ScTiN2 (I4_1/amd)
functional: GGA-PBEsol
ΔHf: -1.99 eV per atom

Hg3In6P7Se2 (Imm2)
functional: r2SCAN+rVV10
ΔHf: -0.24 eV per atom

Bi6O6TeBr4 (R-3m)
functional: HSE
ΔHf: -0.90 eV per atom

PbNb4O6 (P4/mmm)
functional: r²SCAN
ΔHf: -2.22 eV per atom

SmCuAsO (P4/nmm)
functional: r2SCAN+rVV10
ΔHf: -1.92 eV per atom

dysprosium pyrogermanate (Fd-3m)
functional: r²SCAN
ΔHf: -2.87 eV per atom

Hf2GeN4 (Fd-3m)
functional: r²SCAN
ΔHf: -1.18 eV per atom

Tl2SrSb4Si4O20 (Pc)
functional: r2SCAN+rVV10
ΔHf: -2.24 eV per atom

YAgGeTe3 (R3m)
functional: r²SCAN
ΔHf: -0.70 eV per atom

BaCdGeS4 (Ama2)
functional: r2SCAN+rVV10
ΔHf: -1.21 eV per atom

SnO (P212121)
functional: r²SCAN
ΔHf: -1.29 eV per atom
experiment: SnO (romarchite, P4/nmm): formation enthalpy = -285.8 kJ/mol

YMo(BO3)2 (R-3)
functional: r²SCAN
ΔHf: -2.75 eV per atom

LiNbRhIn (F-43m)
functional: r2SCAN+rVV10
ΔHf: -0.44 eV per atom

MgGa4 (P-3m1)
functional: r2SCAN+rVV10
ΔHf: 0.07 eV per atom

Al4Si3O12 (Pmma)
functional: HSE
ΔHf: -2.91 eV per atom

TlCu3In6SiTe13 (P1)
functional: r2SCAN+rVV10
ΔHf: -0.32 eV per atom

Cd2SnGe2Te3Se2 (P3m1)
functional: r²SCAN
ΔHf: -0.33 eV per atom

MnFeNi6 (I4/mmm)
functional: r²SCAN
ΔHf: -0.18 eV per atom

Na2CuSbTe4 (I-42m)
functional: r2SCAN+rVV10
ΔHf: -0.32 eV per atom

PmPt2B2C (I4/mmm)
functional: r²SCAN
ΔHf: -0.71 eV per atom

InSb2Te4 (R-3m)
functional: optB86b-vdW
ΔHf: -0.15 eV per atom

RbTlEr4Ta2W4O24 (P-1)
functional: PBE0
ΔHf: -2.78 eV per atom

bismuth oxytelluride (P-3m1)
functional: r²SCAN
ΔHf: -0.84 eV per atom

Ta4Ru3 (R-3m)
functional: GGA-PBEsol
ΔHf: -0.23 eV per atom